Computed values

formula & symmetry & case & theory & remark & result \\
\hline
a single Ir adatom on Al(111) under 3% of biaxial tension & - & - & DFT (PBEsol) & the same calculation in r2SCAN+rVV10 missed its lab check on metal adatoms; the adatom is metastable, as it's lower once it enters or rearranges the surface; it's partly embedded in the top layer & adsorption energy from the free atom (negative if bound) -8.279 eV \\
gaseous BH(OiPr) & - & name: hydrido(isopropoxo)boron & binary-encounter-Bethe (BEB) theory on G0W0 levels//ωB97X-D3(BJ) & not checked against measurements & electron-impact ionization rate coefficient (Maxwellian electrons, kT = 2 eV) 3.5e-16 m³/s; electron-impact ionization rate coefficient (Maxwellian electrons, kT = 3 eV) 2.4e-15 m³/s; electron-impact ionization rate coefficient (Maxwellian electrons, kT = 5 eV) 1.5e-14 m³/s; electron-impact ionization rate coefficient (Maxwellian electrons, kT = 10 eV) 8.2e-14 m³/s \\
c-boron nitride & - & Si at the B position adjacent to a vacancy on the B sublattice, charge +1, spin 3/2, about Cs symmetry, nucleus: N with 2 B at 1.52 Å and 1 Si at 1.65 Å, 2.6 Å from the atom with the most spin & DD-PBE0 on HSE06 geometries & - & isotropic ¹⁴N hyperfine coupling a 18.8 MHz; axial ¹⁴N hyperfine coupling b (A∥ = a + 2b) 5.36 MHz; quadrupole coupling eQVzz/h of ¹⁴N -0.71 MHz; net spin on the atom (in its Voronoi cell) 0.311 electrons \\
polar orthorhombic HfO$_2$ (space group 29) with cation-site Mg at 6.25% and compensating O vacancies on 3.12% of the O sublattice & - & (001) film, -2% biaxial strain, one Hf$_{30}$Mg$_2$O$_{62}$ SQS & r2SCAN+rVV10 & - & effective coordination number of Mg 5.3; mean bond length of Mg 2.055 Å; effective coordination number of Hf 6.7; mean bond length of Hf 2.110 Å; effective coordination number of O 3.4; mean bond length of O 2.106 Å \\
amorphous In-Zn oxide (In:Zn = 2:1) & - & In atom (neighbours O at 2.03, 2.07, 2.15, 2.22 and 2.37 Å; nearest metal In at 3.24 Å; 2.33 Å from the defect) at an O vacancy (charge +2; the missing O was bonded to 3 In; nearest metals In at 2.3 Å, In at 2.7 Å, In at 2.8 Å, Zn at 2.9 Å and Zn at 3.0 Å) & r2SCAN ΔSCF & not checked against measurements; a learned potential made the glass; includes a lasting rearrangement of the glass; without the cell's charged background, about 0.2 eV higher per unit of positive charge & core-level In 3d binding-energy shift (relative to its element's mean in the defect-free film) 0.21 eV \\
arsenic vacancy near the interface between HfO$_2$ and In-terminated InAs(001) & - & InAs side of interface 1 (upper cation-terminated (001) face, against HfO$_2$), 5.0 Å deep, coordinated by 4 In & HSE06 hybrid DFT & one site in one model; the defect moves or rebonds away from this site; not converged with the cell's size; this method missed its lab check & effective correlation energy U (charge -2) -0.03 eV \\
Ru diffusion along the Σ3(112)[1$\bar{1}$0] symmetric tilt GB in fcc Rh & - & - & DFT (PBEsol) & the same calculation in r2SCAN missed its lab check; not relaxed in its magnetic state & segregation energy from its most stable site in bulk Rh (negative if bound) -0.02 eV \\
perovskite-type SrTiO$_3$ in which barium replaces 2 of the strontium atoms and hafnium replaces 2 of the titanium atoms in 8 formula units & - & a single unstressed quasirandom cell of Cc symmetry, pseudocubic lattice parameters a ≤ b ≤ c & PBEsol on r2SCAN+rVV10 geometries & not checked against measurements & mean Born effective charge of Ba along a 2.71 e; mean Born effective charge of Ba along b 2.71 e; mean Born effective charge of Ba along c 2.76 e; mean Born effective charge of Sr along a 2.57 e; mean Born effective charge of Sr along b 2.57 e; mean Born effective charge of Sr along c 2.56 e \\
aluminum arsenide (AlAs) & - & C at the As position adjacent to a vacancy on the As sublattice, charge +2, atom: Al with 1 C at 1.95 Å and 2 As at 2.46 Å, 1.9 Å from the defect & r2SCAN ΔSCF & such values missed their lab check, which had only other elements; one k-point can split like atoms by about 0.3 eV & core-level Al 2p binding-energy shift (relative to the perfect crystal) 1.06 eV; initial-state part of the Al 2p shift (relative to the perfect crystal) 0.92 eV; final-state (screening) part of the Al 2p shift (relative to the perfect crystal) 0.14 eV \\
β-Si3N4(0001) with 6.0 OH and 6.0 NH per nm² & - & C atom (in C11H24N3Zr; bonded to 3 H and N; one of 6 alike) of reacted ZrCp(NMe2)3 (turned into C11H24N3Zr (with H from the slab, on O)), coverage 0.67 per nm² & r2SCAN on r2SCAN+rVV10 geometries & the surface is metastable, as it has a lower form; other products may be lower & Bader charge of C (ground state) 0.38 e; Bader charge of C (with the core hole, counting its charge) -0.75 e; adsorbate's gain of Bader electrons with the core hole (which overstates the charge transfer) 0.08; range of the initial-state C 1s shifts over the like atoms (highest less lowest) 0.82 eV \\
individual Ti atom on the (100) surface of Pt & - & - & DFT (PBEsol) & the same calculation in r2SCAN+rVV10 missed its lab check on metal adatoms; the adatom is metastable, as it's lower once it enters or rearranges the surface & adsorption energy from the free atom (negative if bound) -8.446 eV \\
interstitial oxygen near the interface between amorphous HfO$_2$ and the underlying amorphous InGa$_3$Zn$_2$O$_8$ & - & in amorphous HfO$_2$, 3.1 Å away from interface 1, relaxed coordination 1 × Hf + 2 × O in charge state +2 and 4 × Hf in charge state -2 & HISS & one site in one model; includes a wider rearrangement of the stack; the defect moves or rebonds away from this site; not converged with the cell's size; its depth differs with its charge; the same calculation in HSE06 missed its lab check & transition level above valence band of amorphous InGa3Zn2O8 (0/-2) 2.64 eV \\
2×1-reconstructed Si(100) slab with both atoms of every dimer singly F-terminated & - & N atom (in C2H6N; bonded to 2 C, and to Si of the surface) of reacted Ti(NMe2)4 (split into C6H18FN3Ti (with F from the slab, with no bond to the surface) and C2H6N (on Si)), adsorbed at an areal density of 0.85/nm² & PBEsol ΔSCF on r2SCAN+rVV10 geometries & not checked against measurements; other products may be lower & core-level N 1s binding-energy shift (relative to N bonded to 2 C and Ti in gaseous Ti(NMe2)4) 1.30 eV \\
magnesia (MgO) & - & Sc at the Mg position adjacent to Ti at the Mg position, charge 0, spin 3/2, about C2v symmetry, nucleus: O with 5 Mg at 2.09 to 2.14 Å and 1 Sc at 2.13 Å, 3.55 Å from the atom with the most spin, mean of 2 alike & HSE06 hybrid DFT & - & isotropic ¹⁷O hyperfine coupling a -0.69 MHz; axial ¹⁷O hyperfine coupling b (A∥ = a + 2b) -0.54 MHz; quadrupole coupling eQVzz/h of ¹⁷O 0.52 MHz; field-gradient asymmetry η 0.50; net spin on the atom (in its Voronoi cell) 0.015 electrons; net p spin on the atom (in its PAW sphere) 0.002 electrons \\
clean anatase TiO$_2$(101) & - & N atom (bonded to N, and to Ti of the surface) of intact adsorbed N2O, adsorbed at an areal density of 0.86/nm² & r2SCAN ΔSCF on r2SCAN+rVV10 geometries & not checked against measurements & initial-state part of the N 1s shift (relative to N bonded to N in gaseous N2O) 0.77 eV \\
adsorbed Pd monomer on Ru(0001) with a complete H adlayer occupying the threefold fcc sites & - & - & transition-state theory on rev-vdW-DF2 with r2SCAN+rVV10's prefactor & the same calculation in r2SCAN+rVV10 missed its lab check on barriers & rate per path of hopping in the easiest direction (25 °C) 6.3e+06 s⁻¹; rate per path of hopping in the easiest direction (100 °C) 7.6e+07 s⁻¹; rate per path of hopping in the easiest direction (250 °C) 1.3e+09 s⁻¹; rate per path of hopping in the easiest direction (400 °C) 6.4e+09 s⁻¹ \\
thermal ALD of TiSi2 on Si/Ti-terminated C54-TiSi2(131) (axes a < b < c) from Ti(C6H6)2, then SiH4, then H2 & - & doses: 10 Pa for 2 s then 100 Pa for 10 s then 100 Pa for 10 s, with 5 s purges & a mean-field microkinetic model on r2SCAN+rVV10//rev-vdW-DF2 (worse than guessing on published processes) & this model missed its lab check; the model has no sink for the precursor's carbon, so any that stays limits growth; saturation is unsure, as dense layers rebuild the surface; self-limited growth & net Si growth per cycle (400 °C) 3.3 atoms/nm²; net Ti growth per cycle (400 °C) 1.6 atoms/nm² \\
3C-silicon carbide & F$\bar{4}$3m, #216 & Ga at the Si position, M$_{tot}$ = 1 μ_B at q = 0, M$_{tot}$ = 0 μ_B at q = -1 & HSE06 hybrid DFT & such energies were too low in their lab check & vertical emission energy if radiative (electron capture at charge 0) 1.59 eV; vertical photoionization energy (hole release from charge 0) 0.64 eV \\
sapphire (aluminum oxide) & - & interstitial Ta atom, overall spin moment 2 μB when the defect charge is -1, 1 μB when it is -2, metastable arrangement when it is -1 & HISS & one charge is never the lowest (negative U); such values missed their lab check & relaxation energy (charge -1, from the geometry of charge -2) 1.27 eV; Huang Rhys factor (charge -1, from the geometry of charge -2) 24; effective phonon energy (charge -1, along the -1/-2 configuration coordinate) 42 meV; relaxation energy (charge -2, from the geometry of charge -1) 1.24 eV; Huang Rhys factor (charge -2, from the geometry of charge -1) 24; effective phonon energy (charge -2, along the -1/-2 configuration coordinate) 41 meV \\
NiSi & Pnma & Ni-Si divacancy & r2SCAN meta-GGA & not checked against measurements; the path runs obliquely to this direction & migration volume (along a) 1.0 Å³; Vineyard attempt frequency (along a) 14 THz; magnitude of the saddle's imaginary frequency (along a) 2.5 THz \\
pristine iridium (111) substrate & - & surface Ir atom (bonded to 9 Ir, and to F of the adsorbate; level with the adsorbate-free surface's top heavy atom; one of 2 alike) beside intact adsorbed TaF5, adsorbed at an areal density of 0.98/nm² & RPBE ΔSCF on r2SCAN+rVV10 geometries & its lab check passed, but had no case like this & core-level Ir 4f7/2 binding energy (from the Fermi level, calibrated to one measured line) 60.60 eV; core-level Ir 4f7/2 binding-energy shift (relative to the substrate's own line) -0.20 eV \\
SiO$_2$(101) (α-cristobalite, 4.9 single silanols/nm²) & - & band of the symmetric Hf-N stretch of N bonded to two C and Hf (mixed with the rock of CH3 bonded to N; symmetric N-C stretch of CH3 bonded to N; one mode per cell) at the reacting site after the step Zn-O-H* + Hf(NMe2)4 → Zn-O-Hf(NMe2)3* + HNMe2 (earlier: ZnMe2 binds at O-H and loses Me as CH4, then H2O replaces the grafted group's Me with OH, releasing CH4), 1.6 nm² supercell & rev-vdW-DF2 & not checked against measurements; the product may have lower forms & infrared intensity (per cell, field normal to the surface) 11 km/mol \\
1T-HfS2 & P-3m1 & Au on Hf's site & G₀W₀@r2SCAN + r2SCAN+rVV10 relaxation energies & spin-orbit coupling matters here, and is left out; a charge may not be stable; less sure for a partly filled d or f shell; not converged with the cell's size; not checked against measurements & transition level above valence band (0/-1) 0.75 eV \\
Ag_W substitutional defect in amorphous Ru$_{46}$W$_{28}$N$_{26}$ & - & avg. over sites & r2SCAN meta-GGA & not checked against measurements; a learned potential made the glass; only 2 sites gave a value; sites were chosen for an easy hop of the host's atom & binding energy to a neighbouring W vacancy (positive if they attract) -0.26 eV \\